Computed values

| crystal | space group | case | theory | remark | result | expt. |
|---|---|---|---|---|---|---|
| CoRu7 | Fm-3m | - | HSE06 | without LO-TO splitting | highest phonon wavenumber at q = 0 (without LO–TO splitting) 195 cm-1 | - |
| MoSiV | P4/nmm | - | OFR2 | - | volume per atom 14 Å3/atom | - |
| B4MgSc | Pmma | m/n superlattice, m = 2, n = 2 | LDA | - | calculated energy gap 0.0 eV | - |
| MnPt5 | Cmmm | +2% biaxial strain in the (010) plane, other dimensions held | PBEsol+DMFT | - | maximum long-time d-shell magnetic moment in the paramagnetic phase 4.042 μ_B; instantaneous d-shell moment (maximum over sites) 4.134 μ_B | - |
| CuNbRh2 | P4/mmm | - | r2SCAN | - | volume per atom 14 Å3/atom | - |
| AlCaNi2 | R-3m | - | rSCAN | - | volume per atom 18 Å3/atom | - |
| ordered Sn2.5Si0.5C | R3m | - | r2SCAN+rVV10 | - | formation energy from the elements 0.6 eV/atom | - |
| K2Na2O4Pb | C2/m | - | r2SCAN | - | volume per atom 17 Å3/atom | - |
| ordered Rb0.5Na0.5AgSeTe2 | C2 | - | HSE06 | - | directionally averaged hole effective mass (harmonic mean) 0.450 m_e; max. Γ phonon freq. (computed cell) 201.0 cm-1 | - |
| CuLaSr2 | P4mm | - | LDA | - | DOS within ~0.2 eV of E_F 1.302 states/eV per atom | - |
| ordered Sc0.5In0.25Al0.25N | P2/m | - | r2SCAN | - | unit-cell parameter a 5.382 Å; length of lattice vector b 3.169 Å; lattice constant c 5.487 Å; ρ 5.418 g/cm^3; average nearest-neighbor distance 2.185 Å; lattice angle β of the conventional cell 109.5 ° | - |
| ordered Mg0.2Cd0.8Se0.6Te0.4 | R3m | - | r2SCAN | - | directionally averaged hole effective mass (harmonic mean) 0.306 m_e | - |
| LuNaO6P2 | R3 | - | HISS | - | calculated energy gap 3.3 eV | - |
| RbK3I4Br2Cl2 | P1 | - | HSE06 | - | max. Γ phonon freq. (computed cell) 196.6 cm-1; energy relative to the composition-weighted average of Rb2I2BrCl and K2I2BrCl in their Cm forms -0.448 meV atom⁻¹ | - |
| GaPd2Ta | P4/mmm | - | PBEsol | doubtful | intraband plasma energy for polarisation parallel to the c axis 5.477 eV; ρ × λ parallel to the c axis 11.56 10⁻¹⁶ Ω m² | - |
| BaCuGe2 | R-3m | - | MGGAC | doubtful: the average over energy may be far from the value at the Fermi level itself, and can even change the other way | DOS within ~0.2 eV of E_F 0.297 states/eV per atom | - |
| BiSbSTe2 | Cm | - | rVV10 | - | formation energy from the elements -0.2 eV/atom | - |
| MoTe8TiW2 | Pmm2 | - | rVV10 | - | lowest optical phonon frequency at Γ (imaginary shown as negative) 21.19 cm-1 | - |
| BeSe4Zn3 | P-43m | - | HSE06 | - | calculated min. direct gap 2.942 eV | - |
| Al2CO | R-3m | +1.5% (10-10) biaxial strain | PET-OMat-S (machine-learned potential) | - | volume per atom 10 Å3/atom | - |
| ordered Cd0.75Hg0.25Te | R3m | - | PBEsol | doubtful: the gap is so narrow that the bands may be crossed or inverted | calculated energy gap 0.1 eV | Cd0.75Hg0.25Te (alloy, F-43m): optical gap 1.03 eV (film, electrodeposited, annealed at 300 C, optical absorption) |
| BaLaNiO4 | I4mm | - | MACE-MPA-0 (machine-learned potential) | - | K_0 99 GPa | - |
| ordered Mg0.25Hg0.75S0.5Te0.5 | R3m | - | PET-OMAD-S (machine-learned potential) | - | volume per atom 29 Å3/atom | - |
| Nb7Pt | I4/mmm | - | r2SCAN | - | ρ 10.00 g/cm^3; average nearest-neighbor distance 2.813 Å; unit-cell parameter a 4.621 Å; lattice constant c 13.15 Å; average first-shell bond length around the Nb site 2.987 Å | - |
| AgMg2Pt | Cmmm | - | PBEsol | doubtful: it relaxed to a cell whose proportions differ from the given one's by over 8% | DOS within ~0.2 eV of E_F 0.303 states/eV per atom; Fermi-surface average of v_F 9.289 10⁵ m/s; Voigt–Reuss–Hill shear modulus 30.38 GPa; aggregate Young's modulus Y (VRH) 82.89 GPa; orientationally averaged unscreened plasma frequency 6.995 eV; ħω_p,ab 7.706 eV | - |
| O3SbY | R3m | - | LMBJ | doubtful | directionally averaged hole effective mass (harmonic mean) 2.761 m_e | - |
| ordered BeMgS0.5Te1.5 | P-4m2 | - | DD-RSH-CAM | - | calculated min. direct gap 3.106 eV | - |
| F4MoN2 | P-1 | - | rVV10 | - | lowest optical phonon frequency at Γ (imaginary shown as negative) 28.13 cm-1 | - |
| CaO2 | Cmcm | - | WC | - | formation energy from the elements -2.0 eV/atom | CaO2 (I4/mmm): formation enthalpy -157.5 kcal/mol |
| AgFNa2Po | P4/mmm | - | LDA | - | DOS within ~0.4 eV of E_F 0.104 states/eV per atom | - |
| LiV3 | Cmmm | - | MS-B86bl | - | formation energy from the elements 0.2 eV/atom | - |
| CdZn3S4 | Amm2 | -1.6% biaxial strain in the (001) plane | r2SCAN | - | ε(0) 9 | - |